Simulation summary

[GGA-PBEsol] Cs3RbBr4 (Cmmm): energy of formation = -1.89 eV per atom
[GGA-PBEsol] ScPd2Zn (P4/mmm): density of states within about 0.2 eV of the Fermi level = 0.596 states/eV per atom, mean Fermi velocity = 4.013 10⁵ m/s, shear modulus (Hill average) = 35.96 GPa, Young's modulus (Hill average) = 99.41 GPa, elastic constant C11 = 169.3 GPa, elastic constant C12 = 124.8 GPa